Calculated properties

hydroxylated monoclinic HfO2(-111), with 2.3 terminal OH and 2.3 bridging OH per nm², C atom (in C12H30N4W; bonded to 3 H and N; C-N 1.47 Å; one of 3 alike) of reacted W(NtBu)2(NMe2)2 (turned into C12H31N4OW (with OH from the slab, on Hf and O)), coverage 0.57 per nm² by r2SCAN on r2SCAN+rVV10 geometries (remark: other products may be lower) → Bader charge of C (ground state) 0.33 e, Bader charge of C (with the core hole, counting its charge) -0.80 e, adsorbate's gain of Bader electrons with the core hole (which overstates the charge transfer) 0.14, range of the initial-state C 1s shifts over the like atoms (highest less lowest) 0.49 eV
amorphous SiO2 bearing 4.1 fluorine atoms per square nanometer, surface Si atom (bonded to 4 O, and to N of the adsorbate; 1.4 Å below the adsorbate-free surface's top heavy atom) beside intact adsorbed HNMe2, adsorption density 0.69 nm⁻² by r2SCAN+rVV10 (remark: one small patch, and a learned potential made the glass; the surface is metastable, as it has a lower form) → shortest bond length Si-O 1.65 Å, longest bond length Si-O 1.71 Å, bond length Si-N (to the adsorbate) 2.06 Å